DFT results

When Mn_1 on clean NiAl(110) (unreacted with the surface) is calculated with RPBE (remark: the same calculation in r2SCAN+rVV10 missed its lab check), the single-atom adsorption strength relative to the gas-phase atom (higher = more strongly bound) is 2.32 eV.

When an individual Zn atom on the (111) surface of Al (unreacted with the surface) is calculated with RPBE (remark: the same calculation in r2SCAN+rVV10 missed its lab check), the single-atom adsorption strength relative to the gas-phase atom (higher = more strongly bound) is 0.42 eV.

We ran DFT-PBEsol on a single Ti adatom on bare RuAl(110) (unreacted with the surface) (remark: the same calculation in r2SCAN+rVV10 missed its lab check) and found that its single-atom adsorption strength relative to the gas-phase atom (higher = more strongly bound) is 6.57 eV.

We ran r2SCAN+rVV10 on a single Bi adatom on monolayer 1T-PtSe2 (unreacted with the surface) (remark: this method missed its lab check) and found that its single-atom adsorption strength relative to the gas-phase atom (higher = more strongly bound) is 0.62 eV.

When a single Sn atom adsorbed on TiN(111) with a complete F overlayer at the bulk-continuation N sites (unreacted with the surface) is calculated with DFT-PBEsol (remark: the same calculation in r2SCAN+rVV10 missed its lab check; rests on an intact structure that is metastable against reacting with the surface; the program warned about an electronic state; an idealized termination), the single-atom adsorption strength relative to the gas-phase atom (higher = more strongly bound) is 0.29 eV.

We ran rev-vdW-DF2 on Mn_1 on monolayer MoSe$_{2}$ (unreacted with the surface) (remark: the same calculation in r2SCAN+rVV10 missed its lab check) and found that its single-atom adsorption strength relative to the gas-phase atom (higher = more strongly bound) is 0.73 eV.

We ran rev-vdW-DF2 on Bi_1 on monolayer WS$_{2}$ (unreacted with the surface) (remark: the same calculation in r2SCAN+rVV10 missed its lab check) and found that its single-atom adsorption strength relative to the gas-phase atom (higher = more strongly bound) is 0.33 eV.

When a single W adatom on Si(100)-(2×1), with one OH and one H on each dimer, and every OH on the same side of the row (including any reaction with the surface) is calculated with HSE06+D3(BJ)//r2SCAN+rVV10 (remark: the same calculation in r2SCAN+rVV10 missed its lab check; may include a change of the surface itself; an atom lies within the surface; it reacts with the surface, and a lower structure may well be missing), the single-atom adsorption strength relative to the gas-phase atom (higher = more strongly bound) is 5.07 eV.

We ran RPBE on an individual Ni atom on the (111) surface of Ir (unreacted with the surface) (remark: the same calculation in r2SCAN+rVV10 missed its lab check) and found that its single-atom adsorption strength relative to the gas-phase atom (higher = more strongly bound) is 3.51 eV.